First-principles data

r2SCAN run on substitutional B on a Si site at the C54 TiSi₂(001)/N-terminated TiN(111) coincidence interface, substitutional on Si, 3.0 Å off the interface plane, area per solute 1.38 nm², surface cells matched 7:19, θ = 4.2°, ε(TiN) = -3.1% and -3.6%, a < b < c convention (remark: not checked against measurements; an idealized interface, with no sites tried inside the TiN) finished: solute binding energy relative to a substitutional site in bulk TiSi₂, negative if bound = -1.51 eV
r2SCAN run on Zn_Ti at the (131) twin boundary in C54 TiSi₂, one impurity atom per 0.73 nm², a being the shortest cell edge and c the longest (remark: not checked against measurements) finished: segregation energy at the most stable site, relative to a substitutional site in bulk TiSi₂ (negative = favorable segregation) = -0.67 eV